Task: estimate the DFT (PBEsol) result for La<sub>Ba</sub> in rhombohedral BaTiO<sub>3</sub> (dopant: La, 25%) (remark: doubtful).
Answer: total spin moment m<sub>s</sub> of the cell 0.245 μB and largest atomic spin magnetic moment 0.054 μB